DFT results

| crystal | space group | theory | electronic permittivity in HSE06 | experiment |
|---|---|---|---|---|
| sillenite Bi12TiO20 | - | HSE06, on the structure from r2SCANh | 5.36 | - |
| Cd3Ru2O9 | P-1 | HSE06, on the structure from r2SCAN | 5.72 | - |
| α-NaFeO2 | R-3m | HSE06, on the structure from r2SCAN+U | 4.09 | - |
| pyroxene-type BiGaO3 | - | HSE06, on the structure from r2SCAN+rVV10 | 4.56 | - |
| Ti2VO5 | C2/c | HSE06, on the structure from r2SCAN+U | 8.35 | - |
| La4O4Se3 | Amm2 | HSE06, on the structure from r2SCAN+rVV10 | 6.68 | - |
| CuAu-ordered In0.5Ga0.5Sb | - | HSE06, on the structure from HSEsol | 13.71 | In0.5Ga0.5Sb (alloy, F-43m): electronic permittivity 14.9 (polycrystal, 300 K, infrared reflectivity) |
| CdSiAsP | Cc | HSE06, on the structure from r2SCAN+rVV10 | 9.72 | - |
| ZnAlON | Pmc21 | HSE06, on the structure from r2SCAN+rVV10 | 3.96 | - |
| Ba3Fe2WO9 | P63mc | HSE06, on the structure from r2SCAN+U | 4.70 | - |
| α-ThSiO4 | - | HSE06, on the structure from r2SCAN | 3.36 | - |
| α-GeSe | Pnma | HSE06, on the structure from r2SCAN+rVV10 | 12.25 | - |
| orthoenstatite-type MgGeO3 | - | HSE06, on the structure from r2SCAN | 2.99 | - |
| spinel MnFe2O4 | - | HSE06, on the structure from r2SCAN+U | 5.33 | - |
| BiScSe3 | Pnma | HSE06, on the structure from r2SCAN+rVV10 | 9.23 | - |